OsInO4 [P21/c] was studied in SCAN+rVV10, where its net magnetic moment equals 0.35 μB/atom. PdAu6Al [Fmmm] was studied in MS-PBEl, where its density of states within about 0.4 eV of the Fermi level equals 0.326 states/eV per atom.